Calculated properties

At the r2SCAN level, the Sc-Rh-Cu compound Sc5Rh4Cu (P4/mmm, no. 123) shows a mean Bader charge (Sc) of 1.56 e, a mean Bader charge (Rh) of -1.62 e and a mean Bader charge (Cu) of -1.32 e.